Calculated properties

crystal	space group	system	theory	oxygen-17 hyperfine interaction tensor eigenvalue closest to zero [MHz]	principal component of A(¹⁷O) with the second-largest magnitude [MHz]	¹⁷O principal hyperfine coupling constant (largest in magnitude) [MHz]	core-polarisation term of the isotropic ¹⁷O HFCC [MHz]
α-quartz SiO2	P3221	C on Si's site next to F on O's site, charge 0, spin 1/2, about C1 symmetry, nucleus: O with 1 C at 1.36 Å and 1 Si at 1.64 Å, 1.36 Å from the atom with the most spin	hybrid DFT (HSE06)	3.29	4.29	-47.7	12.3